Computed values

When CdHgBr2I2 (P-4m2, No. 115) (+1.5% equibiaxial strain in (001)) is calculated with PBE+D3(BJ), the V/N is 37 Å³/atom. We ran r2SCAN on InGaAs2 (P3m1, No. 156) (+0.75% equibiaxial strain in (11-20)) (remark: without LO-TO splitting) and found that its highest optical phonon frequency at Γ is 242 cm^-1. When RuCu (C2/m, No. 12) (constrained to the NiCu lattice) is calculated with LDA, the calculated energy band gap is 0.0 eV. When h-BN (P63/mmc) (-1.2% uniaxial strain along [11-20]) is calculated with GFN1-xTB (tight binding), the energy relative to the unstrained structure is 3.258 meV atom⁻¹ and the longitudinal stress in uniaxial tension (+) or compression (−) is -9.549 GPa. When GeSi2N4 (P21/m) (-3% biaxial strain in the (001) plane) is calculated with PBEsol, the a-axis length is 7.533 Å, the unit-cell edge length b is 2.886 Å, the c-axis length is 7.893 Å, the crystal density is 4.067 g/cm3, the mean nearest-neighbor separation is 1.737 Å and the minimum first-shell distance around Si is 1.722 Å. We ran PET-OMAD-S (machine-learned potential) on TeSe2 (P43212) (-1% biaxial strain in the (110) plane) and found that its energy relative to the unstrained structure is 1.465 meV atom⁻¹ and its half-trace of the in-plane stress tensor (compression negative) is -0.824 GPa. We ran PET-MAD-S 1.6+D3(BJ) (machine-learned potential) on InGa3Se3S (P3m1, No. 156) (under uniaxial strain of +1.5% in the [1-100] direction) and found that its V/N is 25 Å³/atom. We ran r2SCAN+rVV10 on AuAlS2 (P4/mmm, No. 123) (+1% equibiaxial strain in (010)) and found that its N(E) within ~0.4 eV of EF is 0.308 states/eV per atom.